Simulation summary

Task: estimate the r2SCAN result for BaEu2ZnO5 (space group Pnma).
Answer: C44 50.0 GPa, C55 73.7 GPa and C66 32.9 GPa

Q: What does r2SCAN give for Zr3PdPt2Al3 (space group P-62m)?
A: The mean net atomic charge of Zr from Bader analysis is 1.71 e, the mean net atomic charge of Pd from Bader analysis is -3.16 e, the mean net atomic charge of Pt from Bader analysis is -3.01 e and the mean net atomic charge of Al from Bader analysis is 1.35 e.